Computed values

crystal & symmetry & functional & result \\
\hline
Sc6AsSe3S2 & C2/m & r²SCAN & ε$_{2}$^inter(0.5 eV) 41; ε$_{2}$^inter(0.75 eV) 12; ε$_{2}$^inter(1 eV) 13; ε$_{2}$^inter(1.25 eV) 19; ε$_{2}$^inter(1.5 eV) 8.6; ε$_{2}$^inter(2 eV) 4.0 \\
Sc$_{5}$PdZn$_{4}$ & P4/mmm, #123 & r²SCAN & ε$_{2}$^inter(0.5 eV) 20; ε$_{2}$^inter(0.75 eV) 16; ε$_{2}$^inter(1 eV) 18; ε$_{2}$^inter(1.25 eV) 15; ε$_{2}$^inter(1.5 eV) 17; ε$_{2}$^inter(2 eV) 13 \\
YSc$_{2}$Zn & Immm, #71 & r²SCAN & ε$_{2}$^inter(0.5 eV) 55; ε$_{2}$^inter(0.75 eV) 38; ε$_{2}$^inter(1 eV) 29; ε$_{2}$^inter(1.25 eV) 22; ε$_{2}$^inter(1.5 eV) 19; ε$_{2}$^inter(2 eV) 16 \\
DyNiAl$_{4}$ & Cmcm, #63 & r²SCAN & ε$_{2}$^inter(0.5 eV) 55; ε$_{2}$^inter(0.75 eV) 45; ε$_{2}$^inter(1 eV) 33; ε$_{2}$^inter(1.25 eV) 32; ε$_{2}$^inter(1.5 eV) 31; ε$_{2}$^inter(2 eV) 23 \\
Ti5PtSb3 & P63/mcm & r²SCAN & ε$_{2}$^inter(0.5 eV) 59; ε$_{2}$^inter(0.75 eV) 49; ε$_{2}$^inter(1 eV) 41; ε$_{2}$^inter(1.25 eV) 30; ε$_{2}$^inter(1.5 eV) 31; ε$_{2}$^inter(2 eV) 17 \\
HfRhAu & I4mm, #107 & r²SCAN & ε$_{2}$^inter(3 eV) 16; ε$_{2}$^inter(5 eV) 14 \\
Hf2Rh4Pt2B & I4/mmm & r²SCAN & ε$_{2}$^inter(0.5 eV) 29; ε$_{2}$^inter(0.75 eV) 23; ε$_{2}$^inter(1 eV) 18; ε$_{2}$^inter(1.25 eV) 18; ε$_{2}$^inter(1.5 eV) 29; ε$_{2}$^inter(2 eV) 21 \\
RhPd$_{3}$B$_{2}$ & C2/m, #12 & r²SCAN & ε$_{2}$^inter(3 eV) 12; ε$_{2}$^inter(5 eV) 7.9 \\
AuSb & Cmcm, #63 & r2SCAN+rVV10 & ε$_{2}$^inter(0.5 eV) 60; ε$_{2}$^inter(0.75 eV) 43; ε$_{2}$^inter(1 eV) 37; ε$_{2}$^inter(1.25 eV) 29; ε$_{2}$^inter(1.5 eV) 23; ε$_{2}$^inter(2 eV) 16 \\
Sc$_{3}$Ga & Immm, #71 & r²SCAN & ε$_{2}$^inter(0.5 eV) 43; ε$_{2}$^inter(0.75 eV) 41; ε$_{2}$^inter(1 eV) 32; ε$_{2}$^inter(1.25 eV) 22; ε$_{2}$^inter(1.5 eV) 19; ε$_{2}$^inter(2 eV) 18 \\
Sr3Ga5 & Cmcm & r²SCAN & ε$_{2}$^inter(0.5 eV) 29; ε$_{2}$^inter(0.75 eV) 22; ε$_{2}$^inter(1 eV) 19; ε$_{2}$^inter(1.25 eV) 22; ε$_{2}$^inter(1.5 eV) 23; ε$_{2}$^inter(2 eV) 25 \\
ScMg$_{3}$ & P6$_{3}$/mmc, #194 & r²SCAN & ε$_{2}$^inter(3 eV) 12; ε$_{2}$^inter(5 eV) 4.1 \\
Ba$_{2}$ZnGa$_{3}$Al$_{4}$ & P-4m2, #115 & r²SCAN & ε$_{2}$^inter(0.5 eV) 62; ε$_{2}$^inter(0.75 eV) 36; ε$_{2}$^inter(1 eV) 24; ε$_{2}$^inter(1.25 eV) 18; ε$_{2}$^inter(1.5 eV) 21; ε$_{2}$^inter(2 eV) 29 \\
Ti$_{3}$AuH$_{3}$ & Pm-3n, #223 & r²SCAN & ε$_{2}$^inter(0.5 eV) 45; ε$_{2}$^inter(0.75 eV) 43; ε$_{2}$^inter(1 eV) 33; ε$_{2}$^inter(1.25 eV) 29; ε$_{2}$^inter(1.5 eV) 33; ε$_{2}$^inter(2 eV) 18 \\
Ca2Pd3AlSi4 & P-4m2 & r²SCAN & ε$_{2}$^inter(3 eV) 8.8; ε$_{2}$^inter(5 eV) 7.0 \\
Cu$_{2}$AuAlSe$_{4}$ & I-42m, #121 & r²SCAN & ε$_{2}$^inter(0.5 eV) 44; ε$_{2}$^inter(0.75 eV) 22; ε$_{2}$^inter(1 eV) 11; ε$_{2}$^inter(1.25 eV) 5.2; ε$_{2}$^inter(1.5 eV) 2.1; ε$_{2}$^inter(2 eV) 0.56 \\
Ta$_{4}$BSe$_{5}$ & C2/m, #12 & r²SCAN & ε$_{2}$^inter(0.5 eV) 14; ε$_{2}$^inter(0.75 eV) 5.8; ε$_{2}$^inter(1 eV) 4.8; ε$_{2}$^inter(1.25 eV) 8.9; ε$_{2}$^inter(1.5 eV) 12; ε$_{2}$^inter(2 eV) 16 \\
CaLa2N2 & Immm & r²SCAN & ε$_{2}$^inter(3 eV) 5.4; ε$_{2}$^inter(5 eV) 7.2 \\
CaAg$_{2}$In & P6$_{3}$/mmc, #194 & r²SCAN & ε$_{2}$^inter(3 eV) 7.6; ε$_{2}$^inter(5 eV) 4.7 \\
Ba$_{2}$Pd$_{4}$Al$_{3}$ & Cmce, #64 & r²SCAN & ε$_{2}$^inter(0.5 eV) 79; ε$_{2}$^inter(0.75 eV) 46; ε$_{2}$^inter(1 eV) 36; ε$_{2}$^inter(1.25 eV) 26; ε$_{2}$^inter(1.5 eV) 20; ε$_{2}$^inter(2 eV) 12 \\
SrMg$_{2}$Au$_{2}$Ga$_{2}$ & R-3m, #166 & r²SCAN & ε$_{2}$^inter(0.5 eV) 52; ε$_{2}$^inter(0.75 eV) 36; ε$_{2}$^inter(1 eV) 27; ε$_{2}$^inter(1.25 eV) 18; ε$_{2}$^inter(1.5 eV) 11; ε$_{2}$^inter(2 eV) 7.9 \\
Nb$_{4}$Al$_{2}$CN & P-3m1, #164 & r²SCAN & ε$_{2}$^inter(3 eV) 23; ε$_{2}$^inter(5 eV) 12 \\
ordered AuIn$_{0.5}$Al$_{1.5}$ & P-4m2, #115 & r²SCAN & ε$_{2}$^inter(3 eV) 24; ε$_{2}$^inter(5 eV) 5.5 \\
cubic Laves phase PuPt$_{2}$ & - & r²SCAN & ε$_{2}$^inter(3 eV) 17; ε$_{2}$^inter(5 eV) 7.9 \\
MnRhZn$_{2}$ & Fm-3m, #225 & r²SCAN & ε$_{2}$^inter(3 eV) 11; ε$_{2}$^inter(5 eV) 6.2 \\
Ba$_{2}$Pd$_{6}$ZnIn & R-3, #148 & r²SCAN & ε$_{2}$^inter(3 eV) 10; ε$_{2}$^inter(5 eV) 4.3 \\
Ba2Ag2Ga3 & C2/m & r²SCAN & ε$_{2}$^inter(0.5 eV) 43; ε$_{2}$^inter(0.75 eV) 41; ε$_{2}$^inter(1 eV) 35; ε$_{2}$^inter(1.25 eV) 26; ε$_{2}$^inter(1.5 eV) 22; ε$_{2}$^inter(2 eV) 17 \\
Rb$_{2}$PaO$_{4}$ & I4/mmm, #139 & r²SCAN & ε$_{2}$^inter(3 eV) 1.9; ε$_{2}$^inter(5 eV) 1.7 \\
SnSbSe3 & P21/m & r2SCAN+rVV10 & ε$_{2}$^inter(3 eV) 26; ε$_{2}$^inter(5 eV) 6.3 \\
Sc$_{2}$AgAu & P4/mmm, #123 & r²SCAN & ε$_{2}$^inter(3 eV) 7.9; ε$_{2}$^inter(5 eV) 7.0 \\
Ru$_{2}$GaB & Cmcm, #63 & r²SCAN & ε$_{2}$^inter(3 eV) 15; ε$_{2}$^inter(5 eV) 11 \\
MnIrCuGa & F-43m, #216 & r²SCAN & ε$_{2}$^inter(3 eV) 12; ε$_{2}$^inter(5 eV) 7.2 \\